Simulation summary

R3m-phase InGaZnO4 doped on the In site at Nb/(Nb + In) = 11.1 at.% (1.4×10²¹ Nb atoms/cm³), gallium and zinc occupying different crystal layers, neutral dopant superlattice, r2SCAN cell parameters of the undoped host, site symmetry m (Cs), SOC excluded
functional: r2SCAN
remark: not checked against measurements; another form is close in energy, and other methods may prefer it
mean energy of the lowest majority-spin Nb d level in the conduction band (above the valence band edge): 2.38 eV
bottom of the lowest majority-spin Nb d level in the conduction band (above the valence band edge): 2.25 eV
top of the lowest majority-spin Nb d level in the conduction band (above the valence band edge): 2.42 eV
filling fraction of the lowest majority-spin Nb d level resonant with the conduction band: 100 %
share on Nb of the lowest majority-spin Nb d level in the conduction band: 72 %

R3m-phase InGaZnO4 doped on the Ga site at Nb/(Nb + Ga) = 25 at.% (3.1×10²¹ Nb atoms/cm³), gallium and zinc occupying different crystal layers, neutral dopant superlattice, r2SCAN cell parameters of the undoped host, site symmetry m (Cs), SOC excluded
functional: TASK on r²SCAN geometries
remark: not checked against measurements; another form is close in energy, and other methods may prefer it; its carriers are neither clearly free nor bound
mean energy of the lowest majority-spin Nb d level in the conduction band (above the valence band edge): 3.59 eV
bottom of the lowest majority-spin Nb d level in the conduction band (above the valence band edge): 3.30 eV
top of the lowest majority-spin Nb d level in the conduction band (above the valence band edge): 4.23 eV
filling fraction of the lowest majority-spin Nb d level resonant with the conduction band: 88 %
share on Nb of the lowest majority-spin Nb d level in the conduction band: 71 %

InGaZnO4 (R3m) doped with niobium to 7.7×10²⁰ atoms/cm³ (6.25% of the zinc sites), ordered uncharged dopants in a crystal with separate gallium and zinc layers, r2SCAN-optimized lattice of the undoped material, spin-orbit effects ignored
functional: LAK on r²SCAN geometries
remark: not checked against measurements; dopant states pin the Fermi level, so the carrier count is an estimate
mean energy of the lowest majority-spin Nb d level in the conduction band (above the valence band edge): 3.18 eV
bottom of the lowest majority-spin Nb d level in the conduction band (above the valence band edge): 3.17 eV
top of the lowest majority-spin Nb d level in the conduction band (above the valence band edge): 3.19 eV
filling fraction of the lowest majority-spin Nb d level resonant with the conduction band: 82 %
share on Nb of the lowest majority-spin Nb d level in the conduction band: 75 %